Calculations on a bilayer with GeS on top of WSi₂N₄ with HSE06 with r2SCAN's spin-orbit shift yield a calculated band gap of WSi₂N₄ of 2.730 eV and a calculated band gap of GeS of 2.380 eV.
With r2SCAN+rVV10 with HSE06 band edges, we obtain for P6/mmm YSi2(10-10) on P21/m TiS3(001) (remark: this method failed a lab check: a barrier's change between two metals on one substrate) a Schottky barrier to the conduction band of 0.27 eV and a Schottky barrier to the valence band of 0.82 eV.